HSE06 predicts that oxygen vacancy in low-density amorphous InGaZnO4 (5.53 g/cm³) (structure 2, 168 atoms per cell) (remark: a learned potential made the glass; not checked against measurements; the RPA puts such levels lower in energy) has a (+2/0) charge transition level below the conduction band minimum, between the most stable site of each charge state of -0.10 eV.